Task: estimate the r²SCAN+D3(BJ) result for LuNbO4 (C2/m).
Answer: mean electronic dielectric constant ε∞ 4.055 and orientationally averaged refractive index in the long-wavelength limit 2.014